{"formula": "Au2NaK2CsAs2", "sg": "Pm", "xc": "DFT-HSE06", "formation enthalpy [eV atom⁻¹]": -0.51}
{"formula": "Co7RhZn4B4", "sg": "P1", "xc": "PET-OMat-S (machine-learned potential)", "formation enthalpy [eV atom⁻¹]": -0.19}
{"formula": "AlCs2HF4", "sg": "P4/mmm", "xc": "SevenNet-l3i5 (machine-learned potential)", "formation enthalpy [eV atom⁻¹]": -2.64}
{"formula": "PbHf2ZrO7", "sg": "P21/m", "xc": "DFT-PBEsol", "formation enthalpy [eV atom⁻¹]": -3.14}
{"formula": "ZnCaSbH", "sg": "R-3m", "xc": "MACE-MPA-0 (machine-learned potential)", "formation enthalpy [eV atom⁻¹]": -0.56}
{"formula": "AlCu12Ge3", "sg": "Im-3m", "xc": "DFT-r2SCAN", "formation enthalpy [eV atom⁻¹]": -0.02}
{"formula": "Cd4Mg2S2Te3Se", "sg": "C2", "xc": "PET-OMat-S (machine-learned potential)", "formation enthalpy [eV atom⁻¹]": -0.57}
{"formula": "Al3PdCa3Ge2", "sg": "P-62m", "xc": "DFT-HSE06", "formation enthalpy [eV atom⁻¹]": -0.68}